Computed values

| Crystal | Space group | Method | Average DOS within approximately ±0.2 eV of the Fermi level [states/eV per atom] |
|---|---|---|---|
| Pt5Al3 | Cmmm | HSE12s+SOC | 0.259 |